{"compound": "Al(CH3)Cl adsorbed on Rh(211)", "method": "rev-vdW-DF2", "remark": "some starts fell apart, so it may be short-lived", "net charge of the adsorbed species by Bader analysis [e]": 0.95, "work function shift on adsorption at 1 adsorbate per 1.07 nm² [eV]": -0.20, "highest-frequency harmonic mode of the adsorbate [cm⁻¹]": 3007}
{"compound": "O adatom on Ir(111) precovered with 2.9 PF₃ per nm²", "system": "surface cell area 1.03 nm²", "method": "rev-vdW-DF2", "net charge of the adsorbed species by Bader analysis [e]": -0.77, "ΔΦ_ads [eV]": 0.03, "highest-frequency harmonic mode of the adsorbate [cm⁻¹]": 496}
{"compound": "iPr-amd adsorbed on Co(0001)", "system": "iPr-amd: N,N'-diisopropylacetamidinate", "method": "rev-vdW-DF2", "net charge of the adsorbed species by Bader analysis [e]": -0.46, "work function shift on adsorption at 1 adsorbate per 1.33 nm² [eV]": -1.23, "highest-frequency harmonic mode of the adsorbate [cm⁻¹]": 3117}
{"compound": "SiMe3(NHSiMe3) adsorbed on bare NiSi(010), in the setting Pnma, whose b is the shortest axis", "system": "not dissociated, surface concentration 0.44E14 cm-2", "method": "r²SCAN+rVV10", "remark": "the thin slab distorts; the surface is metastable, as it has a lower form; at best metastable, as a reacted form is lower in r2SCAN+rVV10", "net charge of the adsorbed species by Bader partitioning [e]": -0.05, "change in work function on adsorption (ΔΦ) [eV]": -0.99}
{"compound": "N₂O adsorbate on the clean (110) surface of molybdenum", "system": "not dissociated, surface concentration 0.89E14 cm-2", "method": "r²SCAN+rVV10", "remark": "a lower site may have been missed; at best metastable, as a reacted form is lower in r2SCAN+rVV10", "net charge of the adsorbed species by Bader partitioning [e]": -1.76, "change in work function on adsorption (ΔΦ) [eV]": 0.18}
{"compound": "C2H6 adsorbed on Ru(0001), with a quarter layer of O in hcp hollows (2×2)", "system": "coverage 0.99 per nm², intact", "method": "r²SCAN+rVV10", "net charge of the adsorbed species by Bader partitioning [e]": 0.04, "change in work function on adsorption (ΔΦ) [eV]": -0.46}
{"compound": "surface-bound BHN(C(CH₃)(NCH(CH₃)₂))(CH(CH₃)₂) on the Cu(111) slab", "method": "rev-vdW-DF2", "net charge of the adsorbed species by Bader analysis [e]": -0.14, "work function shift on adsorption at 1 adsorbate per 1.41 nm² [eV]": -1.33, "highest-frequency harmonic mode of the adsorbate [cm⁻¹]": 3144}
{"compound": "CH₃C(C)CH on the Al-terminated (110) surface of Al₃Ti", "method": "rev-vdW-DF2", "net charge of the adsorbed species by Bader analysis [e]": -2.79, "work function shift on adsorption at 1 adsorbate per 1.4 nm² [eV]": -0.27, "highest-frequency harmonic mode of the adsorbate [cm⁻¹]": 3029}
{"compound": "Ta(HF)(NH)F₄ adsorbed on the nitrogen-terminated (10-11) face of epsilon-phase TaN", "method": "rev-vdW-DF2", "remark": "a bond is so stretched that an adsorbate may be little more than its pieces; some starts fell apart, so it may be short-lived", "net charge of the adsorbed species by Bader analysis [e]": -1.13, "work function shift on adsorption at 1 adsorbate per 1.12 nm² [eV]": 0.59, "highest-frequency harmonic mode of the adsorbate [cm⁻¹]": 3638}
{"compound": "GaMe3 adsorbed on bare α-quartz SiO2(0001), closed by siloxane bridges", "system": "not dissociated, surface concentration 0.70E14 cm-2", "method": "r²SCAN+rVV10", "net charge of the adsorbed species by Bader partitioning [e]": 0.01, "adsorption-induced vacuum level shift [eV]": 0.12}
{"compound": "Mo(NH3)F3 adsorbed on Mo/N-terminated β-Mo2N(001)", "method": "rev-vdW-DF2", "net charge of the adsorbed species by Bader analysis [e]": -0.88, "work function shift on adsorption at 1 adsorbate per 1.08 nm² [eV]": -0.86, "highest-frequency harmonic mode of the adsorbate [cm⁻¹]": 3455}
{"compound": "SiMe3(OEt) adsorbed on hydroxylated anatase TiO2(001), with 4.7 terminal OH per nm²", "system": "not dissociated, surface concentration 0.78E14 cm-2", "method": "r²SCAN+rVV10", "remark": "the real surface's reconstruction is left out", "net charge of the adsorbed species by Bader partitioning [e]": 0.06, "adsorption-induced vacuum level shift [eV]": -0.49}
{"compound": "aniline adsorbed on Si(100)-(2×1), with one Cl on each dimer atom", "system": "coverage 0.85 per nm², intact", "method": "r²SCAN+rVV10", "net charge of the adsorbed species by Bader partitioning [e]": 0.03, "adsorption-induced vacuum level shift [eV]": 0.25}
{"compound": "MoOCl4 adsorbed on fluorinated monoclinic HfO2(-111), with 18.3 F per nm²", "system": "coverage 0.76 per nm², intact", "method": "r²SCAN+rVV10", "remark": "the surface is metastable, as it has a lower form", "net charge of the adsorbed species by Bader partitioning [e]": 0.02, "adsorption-induced vacuum level shift [eV]": 0.24}
{"compound": "ClF₃/α-Al₂O₃(0001) adsorption system, bare surface", "system": "not dissociated, surface concentration 0.73E14 cm-2", "method": "r²SCAN+rVV10", "remark": "at best metastable, as a reacted form is lower in r2SCAN+rVV10", "net charge of the adsorbed species by Bader partitioning [e]": -0.09, "adsorption-induced vacuum level shift [eV]": -0.37}
{"compound": "BuOH adsorbed on TiN(111), with a full layer of O in the places of the next N, and H on one O in three", "system": "coverage 1.08 per nm², intact", "method": "r²SCAN+rVV10", "remark": "an idealized termination", "net charge of the adsorbed species by Bader partitioning [e]": 0.04, "change in work function on adsorption (ΔΦ) [eV]": 0.04}